First-principles data

Q: What does r2SCAN+rVV10 give for orthorhombic calcium aluminum gallium oxide (Ca4AlGa3O10) (Fmm2, no. 42)?
A: The ΔE_f is -2.8 eV atom⁻¹.

Task: estimate the OFR2 result for cubic Mo-Pt-Ga compound Mo6PtGa (Pm-3, no. 200).
Answer: ΔE_f -0.2 eV atom⁻¹

Q: What does vdW-DF3-opt1 give for orthorhombic Ag2PtPdSr2Ge4 (C222, no. 21)?
A: The ΔE_f is -0.5 eV atom⁻¹.

Task: estimate the MACE-MPA-0 (machine-learned potential) result for trigonal Zr-Pd-Au-Al compound Zr2PdAu3Al2 (P3m1, no. 156).
Answer: ΔE_f -0.6 eV atom⁻¹

Task: estimate the PET-MAD-S 1.6 (machine-learned potential) result for orthorhombic HfTa2AsP2 (Amm2, no. 38).
Answer: ΔE_f -1.0 eV atom⁻¹

Q: What does r2SCAN+rVV10 give for rhombohedral manganese molybdenum fluoride (MnMoF6) (R-3, no. 148)?
A: The ΔE_f is -2.8 eV atom⁻¹.

Q: What does BEEF-vdW give for tetragonal Pt-Au compound Pt5Au4 (I4/mmm, no. 139)?
A: The ΔE_f is 0.1 eV atom⁻¹.

Q: What does PET-OMat-S (machine-learned potential) give for tetragonal rubidium sodium thallium silicide (RbNaTl2Si2) (P4mm, no. 99)?
A: The ΔE_f is 0.2 eV atom⁻¹.

Q: What does WC give for monoclinic lithium barium zirconium sulfide (Li2Ba2ZrS5) (C2/m, no. 12)?
A: The ΔE_f is -1.9 eV atom⁻¹.

Q: What does DFT-PBEsol give for Al2Hf2O7 (C2/m)?
A: The ΔE_f is -3.1 eV atom⁻¹.

Q: What does optB88-vdW give for tetragonal Hf-Zr-Li-Zn compound HfZrLiZn (P4mm, no. 99)?
A: The ΔE_f is 0.1 eV atom⁻¹.

Q: What does DFT-PBEsol give for Ga4AsSb3 (P-4m2)?
A: The ΔE_f is -0.1 eV atom⁻¹.